crystal; space group; case; method; total net spin on iron atoms [electrons]; total net spin on gallium atoms [electrons]; total net spin on indium atoms [electrons]; total net spin on oxygen atoms [electrons]; total net spin on zinc atoms [electrons]
monoclinic ZnGaInO4; P2/m; gallium-site iron, ordered Ga/Zn rows, net charge +1, S = 2 spin state, roughly Cs-symmetric; HSE06; 3.58; 0.02; 0.01; 0.36; 0.03